DFT results

| formula | case | functional | remark | ΔE_f per adsorbate at θ = 16.8 nm⁻² (ref. CH₄(g), NH₃(g), H₂(g)) [eV] |
|---|---|---|---|---|
| CN/MoSi₂(110) adlayer (tetragonal, Mo/Si-terminated substrate) | lateral cell area: 1.25 nm² | r²SCAN+rVV10//rev-vdW-DF2 | not checked against measurements; at best metastable in rev-vdW-DF2; a forced packing, past saturation | 4.81 |